First-principles data

Crystal	Symmetry	System	Functional	Result
TaNbN$_{2}$	P-6m2	(11-20) surface plane, slab thickness = 7.4 Å	DFT-PBE	⟨d$_{NN}$⟩ 2.147 Å; slab thickness d between the centres of the outermost atoms 5.739 Å; shortest interatomic distance 2.049 Å
body-centered tetragonal indium	-	(100) surface plane, slab thickness = 15.4 Å	DFT (r2SCAN)	⟨d$_{NN}$⟩ 3.228 Å; slab thickness d between the centres of the outermost atoms 13.31 Å; shortest interatomic distance 3.215 Å
B$_{2}$NP	R3m	(11-20) surface plane, slab thickness = 8.7 Å	DFT-PBEsol	⟨d$_{NN}$⟩ 1.631 Å; slab thickness d between the centres of the outermost atoms 8.113 Å; shortest interatomic distance 1.482 Å
PtCu$_{5}$	C2/m	(010) surface plane, slab thickness = 11.8 Å	DFT-PBE	⟨d$_{NN}$⟩ 2.559 Å; slab thickness d between the centres of the outermost atoms 10.31 Å; shortest interatomic distance 2.537 Å
KEuAu$_{2}$Al$_{2}$	Cm	(010) surface plane, slab thickness = 9.7 Å	DFT-PBE	⟨d$_{NN}$⟩ 2.775 Å; slab thickness d between the centres of the outermost atoms 8.869 Å; shortest interatomic distance 2.537 Å
disilver trioxide	Fdd2	(010) surface plane, slab thickness = 12.9 Å	DFT-PBE	⟨d$_{NN}$⟩ 1.992 Å; slab thickness d between the centres of the outermost atoms 11.69 Å; shortest interatomic distance 1.963 Å
NaLiAsPN$_{4}$	I-4	(100) surface plane, slab thickness = 7.4 Å	DFT-PBEsol	⟨d$_{NN}$⟩ 1.805 Å; slab thickness d between the centres of the outermost atoms 6.661 Å; shortest interatomic distance 1.598 Å
As$_{2}$Se$_{2}$S	-	sheet	DFT-PBE	⟨d$_{NN}$⟩ 2.346 Å; out-of-plane distance between the outermost atoms 3.008 Å; a 4.486 Å; unit-cell edge length b 12.67 Å; average distance between Se and its 2 nearest neighbours 2.449 Å; average distance between S and its 2 nearest neighbours 2.291 Å
Ge$_{2}$WCrTe$_{6}$	R3	sheet, thickness 1 layer	PBE+D3(BJ)	⟨d$_{NN}$⟩ 2.608 Å; out-of-plane distance between the outermost atoms 3.471 Å; a 6.856 Å
Pt$_{2}$GeSi	Pmc2$_{1}$	(010) surface plane, slab thickness = 18.3 Å	DFT-PBE	⟨d$_{NN}$⟩ 2.430 Å; slab thickness d between the centres of the outermost atoms 16.79 Å; shortest interatomic distance 2.342 Å
wurtzite boron phosphide	-	(10-10) surface plane, slab thickness = 16.6 Å	DFT-PBE	⟨d$_{NN}$⟩ 1.935 Å; slab thickness d between the centres of the outermost atoms 14.79 Å; shortest interatomic distance 1.830 Å
CoPtNiAl$_{3}$	C2/m	(110) surface plane, slab thickness = 9.7 Å	DFT-PBE	⟨d$_{NN}$⟩ 2.443 Å; slab thickness d between the centres of the outermost atoms 8.478 Å; shortest interatomic distance 2.338 Å
LaAu	Cmcm	(010) surface, 5.7 Å film	DFT (r2SCAN)	⟨d$_{NN}$⟩ 3.083 Å; slab thickness d between the centres of the outermost atoms 3.079 Å; shortest interatomic distance 3.012 Å
Hg2SSe	P3m1	(11-20) surface, 4.3 Å film	DFT-PBEsol	⟨d$_{NN}$⟩ 2.473 Å; slab thickness d between the centres of the outermost atoms 2.715 Å; shortest interatomic distance 2.433 Å
PdPt2Ni	Pmmm	(110) surface, 4.5 Å film	DFT-PBE	⟨d$_{NN}$⟩ 2.616 Å; slab thickness d between the centres of the outermost atoms 2.428 Å; shortest interatomic distance 2.554 Å
rock-salt scandium monoselenide	Fm-3m	(001) surface plane, slab thickness = 21.6 Å	DFT-PBEsol	⟨d$_{NN}$⟩ 2.658 Å; slab thickness d between the centres of the outermost atoms 19.41 Å; shortest interatomic distance 2.571 Å
MgCuAl2	Cmcm	(010) surface, 9.2 Å film	DFT-PBEsol	⟨d$_{NN}$⟩ 2.535 Å; slab thickness d between the centres of the outermost atoms 7.863 Å; shortest interatomic distance 2.475 Å
CdHgSSe	P3m1	(11-20) surface, 4.3 Å film	DFT-PBE	⟨d$_{NN}$⟩ 2.514 Å; slab thickness d between the centres of the outermost atoms 2.728 Å; shortest interatomic distance 2.477 Å
copper	-	(001) film, ~11 Å thick, outermost Cu replaced by Au	DFT-PBEsol	⟨d$_{NN}$⟩ 2.524 Å; out-of-plane distance between the outermost atoms 9.463 Å; minimum distance d$_{min}$ from a substitution site to any atom in the rest of the slab 2.728 Å
CdAl2	-	(100) film, about 7 Å thick ({110} on the underlying cubic axes), with Li for the outermost Cd	DFT-PBEsol	⟨d$_{NN}$⟩ 2.807 Å; out-of-plane distance between the outermost atoms 5.959 Å; minimum distance d$_{min}$ from a substitution site to any atom in the rest of the slab 2.958 Å
In$_{3}$Se$_{2}$S	Cm	sheet, thickness 1 layer	PBE+D3(BJ)	⟨d$_{NN}$⟩ 2.600 Å; out-of-plane distance between the outermost atoms 5.444 Å; a 3.979 Å; unit-cell edge length b 20.63 Å
hcp ruthenium metal	-	(10-10) surface plane, slab thickness = 4.6 Å	DFT (LDA)	⟨d$_{NN}$⟩ 2.550 Å; slab thickness d between the centres of the outermost atoms 2.805 Å; shortest interatomic distance 2.550 Å
monoclinic Cs2PdI2F4(100)	C2/m, monoclinic	17.7 Å thick film	DFT-PBE	⟨d$_{NN}$⟩ 2.388 Å; slab thickness d between the centres of the outermost atoms 16.36 Å; shortest interatomic distance 1.965 Å
W$_{2}$SiGe$_{3}$	Amm2	(010) surface plane, slab thickness = 7.0 Å	DFT-PBE	⟨d$_{NN}$⟩ 2.570 Å; slab thickness d between the centres of the outermost atoms 5.095 Å; shortest interatomic distance 2.527 Å